First-principles data

With r2SCAN+rVV10//rev-vdW-DF2, we obtain for the (110) face of PdAl [P2$_1$3, No. 198] (outer planes as cut: AlPd/Pd/Pd/AlPd at depths of 0.0/0.7/1.0/1.7 Å) (remark: not checked against measurements) a work function of 4.58 eV.

With rev-vdW-DF2, we obtain for the (111) face of TiSi [Pnma, No. 62] (outer planes as cut: Ti/Si/Si/Ti at depths of 0.0/0.6/1.0/1.6 Å, axes: 6.5 × 3.6 × 5.0 Å) (remark: not checked against measurements) a work function of 3.72 eV.

Calculations on the (3 -1 1) surface plane of NiAl [Pm-3m, No. 221] (unreconstructed, vicinal to Al-ended (100), lowest-energy edge termination in PBEsol at midway chemical potentials, whose least coordinated atom is Al with 7 neighbours, with 1 fewer Al atom per period than the crystal and its terraces would have) with PBEsol (remark: not checked against measurements) yield a work function of 4.31 eV.

With RPBE//rev-vdW-DF2, we obtain for the (110) face of WSi$_2$ [I4/mmm, No. 139] (axes: 3.2 × 3.2 × 7.9 Å) (remark: not checked against measurements) a work function of 4.18 eV. As measured, WSi2 (I4/mmm) has a work function of 4.7 eV (approximate mid-value of reported values).

Calculations on Rh(111) with a 1 ML pseudomorphic Co cap with RPBE (remark: the added element's arrangement is assumed) yield a work function of 4.53 eV.

With r2SCAN on r2SCAN+rVV10 geometries, we obtain for the clean (110) surface of RuAl a work function of 4.75 eV.

Calculations on the (20-21) face of Ru [P6$_3$/mmc, No. 194] (unreconstructed stepped surface, (10-11) terraces with closely spaced top two planes, edge termination second lowest in PBEsol energy, with 6-fold coordinated Ru as its least coordinated atom) with r2SCAN+rVV10 on rescaled PBEsol geometries (remark: not checked against measurements; run without spin, though a magnetic state lies lower) yield a work function of 4.56 eV. Experimentally, Ru (hexagonal close packed, P63/mmc) has a work function of 4.71 eV.

With r2SCAN+rVV10//rev-vdW-DF2, we obtain for the (103) surface of Al3Ta [I4/mmm] (outer planes as cut: Ta/Al/Al/Al at depths of 0.0/0.6/1.1/1.7 Å, axes: 3.8 × 3.8 × 8.6 Å) (remark: not checked against measurements) a work function of 3.83 eV. Measurements on Al3Ta (phase not stated) find a work function of 3 eV (1500 K, approximate).

Calculations on the (011) face of RhSi [Pnma, No. 62] (outer planes as cut: Si2/Si2/Rh2/Rh2 at depths of 0.0/1.1/1.8/2.1 Å, axes: 5.6 × 3.1 × 6.4 Å) with optB88-vdW//rev-vdW-DF2 (remark: not checked against measurements) yield a work function of 4.61 eV.

Calculations on the (10-10) face of Ni$_2$Al$_3$ [P-3m1, No. 164] (outer planes as cut: AlNi/AlNi/Al/AlNi at depths of 0.0/1.2/2.3/3.5 Å, axes: 4.0 × 4.0 × 4.9 Å) with r2SCAN+rVV10//rev-vdW-DF2 (remark: not checked against measurements) yield a work function of 4.43 eV.

With RPBE on rescaled PBEsol geometries, we obtain for the (132) face of Al$_3$Sc (L12 structure, unreconstructed, vicinal to (111), lowest-energy edge termination in PBEsol at midway chemical potentials, whose least coordinated atom is Sc with 6 neighbours, with 0.33 more Sc atoms per period than the crystal and its terraces would have) (remark: not checked against measurements) a work function of 3.42 eV.

With r2SCAN+rVV10, we obtain for W(110) with Mn in a quarter of its top layer (remark: the added element's arrangement is assumed) a work function of 4.88 eV.

With r2SCAN, we obtain for cleavage fracture on a (111) plane decorated with Al_Cu substitutional defects in Cu [Fm-3m, No. 225] (Al at the cleaved surface after relaxation, Al areal density 4.52 nm⁻², i.e. 1 per 4 in-plane primitive cells, uncharged cell, interlayer spacing 2.06 Å at the cut) a work function (of the face with Al) of 4.85 eV.

Calculations on the (210) surface of RuSi [Pm-3m] (outer planes as cut: Si/Ru/Si/Ru at depths of 0.0/0.7/1.3/2.0 Å) with optB88-vdW//rev-vdW-DF2 (remark: not checked against measurements) yield a work function of 4.78 eV.

With r2SCAN+rVV10, we obtain for Nb(100) surface a work function of 3.64 eV.

With r2SCAN+rVV10 on rescaled PBEsol geometries, we obtain for the (5 5 -2) surface plane of Ta [Im-3m, No. 229] (miscut from (110), without reconstruction) (remark: not checked against measurements; run without spin, though a magnetic state lies lower) a work function of 4.35 eV.